DFT results

At the rVV10 level, Hf4Se2TeS5 (Cm, no. 8) shows an energy of formation of -1.46 eV per atom.

According to HSE06, W3As4 (I4/mmm, no. 139) has an energy of formation of 0.18 eV per atom.

According to HSE06, ScCo2Sn (Pm-3m, no. 221) (remark: doubtful: it includes the strain energy of another functional's geometry) has an energy of formation of -0.30 eV per atom.

At the LAK level, In2GaP2As (Cm) (remark: doubtful: it includes the strain energy of another functional's geometry) shows an energy of formation of -0.46 eV per atom.

At the PET-OMat-S (machine-learned potential) level, Sn2Te (C2/m, no. 12) shows an energy of formation of -0.12 eV per atom.

At the r²SCAN+D3(BJ) level, BaPdCl6 (R-3m) shows an energy of formation of -1.47 eV per atom.

At the PET-OMat-S (machine-learned potential) level, Mn2FePb3 (Cmmm) shows an energy of formation of 0.31 eV per atom.

According to LAK, Nb2TaIrO8 (Imm2, no. 44) (remark: doubtful: it includes the strain energy of another functional's geometry) has an energy of formation of -2.41 eV per atom.

According to SevenNet-l3i5 (machine-learned potential), Tl2TeO2F4 (I4/m, no. 87) has an energy of formation of -1.63 eV per atom.

At the r²SCAN+D3(BJ) level, LuZnSn2 (P4/nmm, no. 129) (remark: doubtful: it includes the strain energy of another functional's geometry) shows an energy of formation of -0.42 eV per atom.

According to HSE06, Mo3GeSi5 (I4mm) (remark: doubtful: it includes the strain energy of another functional's geometry) has an energy of formation of -0.48 eV per atom.

At the revTPSS level, Mg2Au3Ag4 (C2/m, no. 12) (remark: doubtful: it includes the strain energy of another functional's geometry) shows an energy of formation of -0.25 eV per atom.

According to PET-OMat-S (machine-learned potential), WTiCrC3 (P-6m2, no. 187) (P-6m2-ordered, unlike-pair fraction 14%) has an energy of formation of -0.14 eV per atom.

At the PBEsol level, La2C2P4ClF (Pm) shows an energy of formation of -0.76 eV per atom.

At the PET-OMat-S (machine-learned potential) level, MnNi5In4 (P4/mmm, no. 123) shows an energy of formation of -0.08 eV per atom.

According to PBEsol, RbAgPtF6 (P312, no. 149) has an energy of formation of -1.68 eV per atom.